Simulation summary

## Sc2Zr3HgB8Bi (P3m1)
r²SCAN results
formation energy per atom: -0.85 eV per atom

## Cu3Ta4O12 (Im-3)
r2SCAN+U results
remark: the magnetic order is undecided
magnetic moment per atom: 0.05 Bohr magnetons per atom

## CaBi4O9 (P-3)
HSE results
calculated VBM–CBM gap: 0.51 eV

## Sc3HfHgB7 (P-3m1)
r²SCAN results
energy relative to the most stable decomposition products: 20 meV per atom
DOS at E_F: 0.31 per eV per atom

## CdBeTe2 (I-42d)
G0W0 with spin-orbit coupling results
calculated VBM–CBM gap: 2.77 eV

## TaCoPtZn (F-43m), elements: metals
r²SCAN results
energy cost of the most favourable interchange of two atoms of different species: 0.84 eV

## Ca2MnGaO5 (Ima2)
r²SCAN results
formation energy per atom: -2.66 eV per atom

## K3Ca12Bi4Se3I3Br6 (Pm-3n)
r²SCAN results
formation energy per atom: -1.73 eV per atom

## Sc23SbTe12S24 (Pmm2)
HSEsol results
formation energy per atom: -1.84 eV per atom

## Co2Ga2GeAs (R3m), (01-12) surface, no spin
r²SCAN results
surface energy γ: 1.04 J/m^2

## tantalum orthoborate (I41/a)
r²SCAN results
magnetic moment per atom: 0.00 Bohr magnetons per atom

## Hf9Co6Sb10 (P-4)
HSE results
calculated smallest direct gap: 0.41 eV
calculated E_g (with SOC): 0.36 eV

## TiPt5Cu4 (Cmmm)
r²SCAN results
ρ: 15.49 g/cm3
energy relative to the most stable decomposition products: 26 meV per atom
cohesive energy: 5.31 eV per atom
DOS at E_F: 0.60 per eV per atom

## LiMgInTeO6 (R3)
r²SCAN results
compression modulus: 146 GPa

## CaIrAs (Pnma)
r²SCAN results
magnetic moment per atom: 0.00 Bohr magnetons per atom

## ordered Hf0.5Zr0.5O2 (P21/c)
r²SCAN results
V/N: 11.7 Å³/atom